Relaxed structures from a DFT study of O on P's site next to Zn on Ga's site in GaP (F-43m)

They can include metastable forms, forms that only their symmetry keeps from distorting, and reference structures, such as a clean host or a free molecule. Many lattices were held, and may come from another functional. Learned potentials proposed many of the starting structures, and made any amorphous part.

A supercell with the defect (107 Ga, 1 O, 107 P and 1 Zn atoms), relaxed in r2SCAN:
216
Lattice="0 0 16.3558 0 16.3559 0 -16.3559 0 0" pbc="T T T"
Ga -10.902 0 0
Ga -5.45 -0.001 0.001
Ga -13.63 2.728 0.001
Ga -8.174 2.728 0
Ga -2.725 2.723 0.003
Ga -10.902 5.456 0
Ga -5.446 5.458 0.005
Ga -0.003 5.456 0.003
Ga -13.631 8.18 0.001
Ga -8.172 8.184 0.005
Ga -16.344 10.914 0.004
Ga -10.907 10.905 0.003
Ga -8.173 13.627 0.003
Ga -2.716 13.642 0.004
Ga -2.719 8.229 0.054
Ga -5.401 10.911 0.054
P -14.98 12.25 1.349
P -1.381 15.006 1.349
P -14.99 1.362 1.36
P -9.534 1.365 1.365
P -4.093 1.363 1.369
P -12.265 4.096 1.365
P -6.812 4.093 1.367
P -1.363 4.089 1.365
P -14.996 6.82 1.366
P -9.537 6.818 1.367
P -4.081 6.825 1.373
P -12.267 9.536 1.369
P -6.805 9.548 1.373
P -1.355 9.621 1.445
P -9.541 12.267 1.364
P -4.009 12.275 1.444
P -12.268 14.996 1.36
P -6.81 14.989 1.366
Zn -16.148 13.838 2.518
Ga -13.623 0.007 2.736
Ga -16.353 2.723 2.724
Ga -10.894 2.736 2.726
Ga -5.452 2.724 2.727
Ga -13.633 5.457 2.729
Ga -8.17 5.46 2.729
Ga -2.724 5.45 2.73
Ga -10.906 8.178 2.727
Ga -5.437 8.193 2.73
Ga -0.001 8.183 2.727
Ga -13.634 10.914 2.714
Ga -8.18 10.906 2.73
Ga -10.907 13.632 2.723
Ga -5.446 13.629 2.727
Ga -8.173 16.353 2.729
Ga -2.716 16.352 2.714
Ga -2.633 10.997 2.935
P -6.785 1.333 4.094
P -12.256 1.374 4.089
P -1.36 1.359 4.086
P -14.994 4.089 4.089
P -9.532 4.097 4.094
P -4.089 4.086 4.09
P -12.297 6.845 4.093
P -6.803 6.826 4.093
P -1.367 6.818 4.093
P -9.543 9.541 4.09
P -15.075 9.621 4.08
P -4.078 9.552 4.122
P -12.271 12.27 4.086
P -6.812 12.263 4.092
P -4.009 14.911 4.081
P -14.98 15.007 4.106
P -9.541 14.991 4.089
O -1.611 12.018 4.338
Ga -8.166 2.709 5.449
Ga -2.72 2.721 5.446
Ga -10.92 5.463 5.449
Ga -0.004 5.45 5.45
Ga -13.684 8.229 5.445
Ga -10.909 10.91 5.446
Ga -0.208 10.997 5.359
Ga -2.633 13.421 5.358
Ga -13.634 13.642 5.441
Ga -8.18 13.626 5.449
Ga -5.401 16.302 5.445
Ga -16.344 16.352 5.442
Ga -13.633 2.723 5.451
Ga -5.455 5.445 5.452
Ga -8.185 8.174 5.452
Ga -2.743 8.156 5.469
Ga -5.474 10.887 5.469
Ga -10.907 16.352 5.451
P -15.075 12.275 6.735
P -1.355 14.911 6.734
P -4.078 1.346 6.804
P -14.998 1.363 6.819
P -9.54 1.357 6.813
P -12.272 4.09 6.813
P -6.815 4.08 6.815
P -1.364 4.086 6.815
P -15.003 6.824 6.807
P -9.55 6.815 6.815
P -4.102 6.799 6.828
P -6.831 9.528 6.828
P -12.284 9.552 6.804
P -1.396 9.552 6.804
P -4.078 12.234 6.804
P -9.543 12.265 6.814
P -12.267 14.987 6.819
P -6.805 14.983 6.807
Ga -13.684 10.911 8.127
Ga -2.719 16.302 8.126
Ga -13.631 -0.001 8.176
Ga -10.904 2.726 8.174
Ga -5.447 2.713 8.173
Ga -0.001 2.724 8.178
Ga -8.182 5.448 8.176
Ga -2.726 5.445 8.182
Ga -13.635 5.458 8.172
Ga -10.917 8.183 8.173
Ga -5.46 8.169 8.186
Ga -0.004 8.193 8.163
Ga -8.185 10.904 8.181
Ga -2.743 10.887 8.2
Ga -10.906 13.629 8.178
Ga -5.437 13.626 8.163
Ga -0.001 13.629 8.172
Ga -8.172 16.351 8.172
P -1.368 1.332 9.511
P -12.267 1.363 9.538
P -6.813 1.357 9.539
P -14.997 4.093 9.538
P -9.543 4.087 9.541
P -4.089 4.079 9.541
P -12.272 6.817 9.539
P -6.822 6.808 9.548
P -1.367 6.826 9.529
P -15.003 9.548 9.531
P -9.55 9.541 9.541
P -12.297 12.262 9.511
P -6.803 12.263 9.529
P -1.367 12.263 9.538
P -14.996 14.989 9.536
P -9.537 14.988 9.538
P -4.081 14.983 9.531
P -4.102 9.528 9.557
Ga -10.902 0 10.9
Ga -13.63 2.728 10.9
Ga -8.177 2.724 10.903
Ga -2.723 2.709 10.892
Ga -5.45 5.448 10.908
Ga -10.905 5.453 10.903
Ga -0.003 5.46 10.896
Ga -13.635 8.184 10.898
Ga -8.182 8.18 10.908
Ga -2.726 8.174 10.911
Ga -10.92 10.906 10.892
Ga -5.455 10.904 10.911
Ga -0.004 10.906 10.905
Ga -13.633 13.627 10.899
Ga -8.17 13.627 10.896
Ga -2.724 13.626 10.905
Ga -5.446 16.351 10.898
Ga -0.003 16.353 10.899
P -14.994 1.364 12.26
P -9.54 1.362 12.266
P -4.086 1.357 12.265
P -12.268 4.09 12.265
P -6.815 4.087 12.269
P -1.368 4.097 12.259
P -14.997 6.818 12.263
P -9.543 6.815 12.269
P -4.089 6.815 12.276
P -12.272 9.543 12.265
P -6.815 9.541 12.276
P -1.364 9.541 12.269
P -14.994 12.267 12.267
P -9.533 12.262 12.258
P -4.089 12.266 12.269
P -12.265 14.991 12.26
P -6.812 14.989 12.263
P -1.363 14.991 12.267
Ga -13.63 -0.001 13.628
Ga -8.174 0 13.627
Ga -10.903 2.727 13.629
Ga -5.448 2.725 13.63
Ga 0.001 2.735 13.62
Ga -13.63 5.456 13.628
Ga -8.177 5.453 13.632
Ga -2.723 5.463 13.646
Ga -10.904 8.182 13.63
Ga -5.447 8.183 13.643
Ga -0.001 8.178 13.632
Ga -13.633 10.905 13.633
Ga -8.166 10.906 13.646
Ga -2.72 10.91 13.635
Ga -16.353 13.632 13.633
Ga -10.894 13.63 13.62
Ga -5.452 13.629 13.632
Ga -2.725 16.352 13.633
P -12.265 1.365 14.991
P -6.812 1.363 14.993
P -1.362 1.374 14.981
P -14.994 4.096 14.991
P -9.54 4.09 14.994
P -4.086 4.09 14.998
P -12.267 6.818 14.993
P -6.813 6.817 14.998
P -1.368 6.845 15.023
P -14.998 9.536 14.993
P -9.54 9.543 14.998
P -4.078 9.552 15.009
P -12.256 12.267 14.981
P -6.785 12.262 15.023
P -1.36 12.27 14.997
P -14.99 14.996 14.993
P -9.534 14.991 14.991
P -4.093 14.987 14.993
Ga -0.01 0.006 16.349
Ga -13.623 13.619 16.349
